Simulation summary

When the complex formed by S replacing P and an In-site vacancy in zincblende InP [#216] (most stable configuration of each charge state) is calculated with DFT (r2SCAN), the (-1/-2) defect level above the top of the valence band is 0.48 eV, the pressure coefficient of ε(-1/-2) − EV is -23 meV/GPa and the pressure coefficient of the (-1/-2) transition level relative to the conduction band, as depth below the CBM is 108 meV/GPa.
When an Al-site vacancy in θ-Al2O3 (4-fold O-coordinated Al site, mean distance 1.77 Å, total magnetic moment 1 μB for q = -2 and 0 μB for q = -3) is calculated with DFT (r2SCAN) (remark: an unsure charge correction; this method missed its lab check), the (-2/-3) defect level above the top of the valence band is 1.58 eV and the (-2/-3) defect level below the bottom of the conduction band is 3.99 eV.
When N on O's site next to interstitial H in beta-Ga2O3 [C2/m] (on the O site with 3 Ga neighbours at a mean 1.87 Å, net spin 1 μB at charge +1 and 0 μB at charge 0, in a metastable form at charge +1) is calculated with DD-r²SCAN (remark: one charge is never the lowest (negative U)), the (+1/0) defect level above the top of the valence band is 1.12 eV and the (+1/0) defect level below the bottom of the conduction band is 4.43 eV.
We ran DD-RSH-CAM on F on P's site in InAl3P4 [P-43m] (an ordered alloy) and found that its (+2/0) defect level above the top of the valence band is 0.97 eV and its (+2/0) defect level below the bottom of the conduction band is 1.58 eV.
When C on an outer site of N in free-standing monolayer MoSi2N4 is calculated with dielectric-dependent range-separated hybrid r²SCAN (remark: a shallow level, mostly set by the cell's size; depends on the cell's size; such values missed their lab check), the (0/-1) defect level above the top of the valence band is 0.77 eV, the (0/-1) defect level below the bottom of the conduction band is 2.08 eV and the absolute (0/-1) transition level (vacuum level = 0) is -5.26 eV.
When the complex formed by N replacing O and Sb replacing Sn in rutile SnO2 (most stable configuration of each charge state) is calculated with DD-r²SCAN (remark: not checked against measurements), the (+1/0) defect level above the top of the valence band is 2.47 eV, the pressure coefficient of ε(+1/0) − EV is -2 meV/GPa and the pressure coefficient of the (+1/0) transition level relative to the conduction band, as depth below the CBM is 56 meV/GPa.
When Li replacing Si in sinoite (Si2ON2) is calculated with r²SCAN with HSE06 band edges (remark: an unsure finite-size correction; the host's gap may be too narrow; the carriers probably lie mostly on the host's atoms), the (+3/+1) defect level above the top of the valence band is 0.63 eV.
We ran DD-r²SCAN on the complex formed by F replacing N and S replacing N in alpha-GaN (spin magnetic moments of 1 and 0 μB in charge states +2 and +1, respectively) (remark: one charge is never the lowest (negative U); the pair isn't bound at some charges) and found that its (+2/+1) defect level above the top of the valence band is 1.81 eV and its (+2/+1) defect level below the bottom of the conduction band is 1.88 eV.
When a Ru interstitial in rhombohedral perovskite LaAlO3 is calculated with DD-RSH-CAM (remark: a lower state may be missing; less sure for a partly filled d or f shell; r2SCAN misplaces the host's 4f levels; the host's gap may be too wide; this method missed its lab check), the (+4/+3) defect level above the top of the valence band is 1.05 eV, the (+4/+3) defect level below the bottom of the conduction band is 5.37 eV, the (+3/+2) defect level above the top of the valence band is 1.89 eV, the (+3/+2) defect level below the bottom of the conduction band is 4.53 eV, the (+2/+1) defect level above the top of the valence band is 2.80 eV and the (+2/+1) defect level below the bottom of the conduction band is 3.62 eV.
When I replacing S in 3R-MoS2 (Wyckoff 3a site, 3-fold coordinated by Mo, mean neighbour distance 2.40 Å) is calculated with DD-RSH-CAM (remark: this method missed its lab check), the (+1/0) defect level above the top of the valence band is 0.91 eV, the (+1/0) defect level below the bottom of the conduction band is 0.42 eV, the (0/-1) defect level above the top of the valence band is 1.19 eV and the (0/-1) defect level below the bottom of the conduction band is 0.13 eV.
We ran DFT (r2SCAN) on the complex formed by Sr replacing Hf and Sr replacing Hf in ferroelectric orthorhombic HfO2 (most stable configuration of each charge state) (remark: not checked against measurements) and found that its (-1/-2) defect level above the top of the valence band is 0.48 eV, its pressure coefficient of ε(-1/-2) − EV is 10 meV/GPa and its pressure coefficient of the (-1/-2) transition level relative to the conduction band, as depth below the CBM is 1 meV/GPa.
When Ir replacing Cd in hexagonal CdSe is calculated with hybrid DFT (HSE06) (remark: spin-orbit coupling matters here, and is left out; less sure for a partly filled d or f shell; a charge may not be stable), the (+2/+1) defect level above the top of the valence band is 0.18 eV and the (+2/+1) defect level below the bottom of the conduction band is 1.40 eV.